PET-OMat-S (machine-learned potential) gives Ca2MgRu2 (space group #71) a formation energy from the elements of 0.0 eV per atom.
DFT-r2SCAN gives VNi3Si2 (space group P-6m2) a formation energy from the elements of -0.3 eV per atom.
PET-OMat-S (machine-learned potential) predicts that Ca2SnN2 (space group #12) has a formation energy from the elements of -0.6 eV per atom.
PET-OMat-S (machine-learned potential) predicts that Ti6Nb3FeCo2 (space group #65) has a formation energy from the elements of -0.2 eV per atom.
DFT-PBEsol gives AuCuSb2O2Se2 (space group #115) a formation energy from the elements of -0.6 eV per atom.
BEEF-vdW gives Mn2Pt3Zn (space group #164) (remark: not the ground state) a formation energy from the elements of -0.4 eV per atom.
DFT-HSE06 gives PdTi7Ge4 (space group P-3m1) (remark: doubtful: it includes the strain energy of another functional's geometry) a formation energy from the elements of -0.6 eV per atom.
rVV10 gives Mo3VS8 (space group #25) a formation energy from the elements of -1.0 eV per atom.